Computed values

| crystal | space group | method | remark | energy of mixing from HgMg2Se2Te and HgMg2S2Te in the P3m1 structure [meV/atom] |
|---|---|---|---|---|
| monoclinic Hg₃Mg₆Se₄S₂Te₃ | Cm | WC | doubtful: it includes the strain energy of another functional's geometry | 0.041 |